DFT results

At the SCAN level, a P dopant on a C site (P(C)) (site 4 of 6) in Nb2W3MoC6 [Pmm2] (16.7% P) shows a density of states within about 0.4 eV of the Fermi energy of 0.341 states/eV per atom.